Calculated properties

Q: What does r2SCAN give for As1 Cd1 In1 S1 (space group R3m)?
A: The density is 5.126 g/cm³, the mean distance to the nearest neighbour is 2.574 Å, the lattice constant a is 4.252 Å, the lattice constant c is 20.74 Å and the mean distance from the In site to its 4 nearest neighbours is 2.587 Å.

Q: What does HSE06 give for Cs<sub>2</sub>KCuF<sub>6</sub> (cesium potassium copper fluoride) (space group Fm-3m) (-2.4% biaxial strain parallel to (111))?
A: The net moment is 0.2 μB/atom.

Q: What does PET-OMat-S (machine-learned potential) give for HfPbGe2O8 (space group P2/m)?
A: The lowest optical phonon at the zone centre (negative if imaginary) is 84.74 cm⁻¹, the mean lattice thermal conductivity at 300 K is 9.475 W/(m K) and the mean lattice thermal conductivity at 300 K with a single isotope of each element is 9.529 W/(m K).

Q: What does rigid-ion Morse (force field) give for Ca<sub>2</sub>MgO<sub>3</sub> (calcium magnesium oxide) (space group P-3m1)?
A: The elastic constant C44 is 86.48 GPa, the Poisson's ratio (Hill average) is 0.290, the longitudinal speed of sound in a polycrystal is 7.899 km/s, the transverse speed of sound in a polycrystal is 4.292 km/s and the elastic Debye temperature is 618.7 K.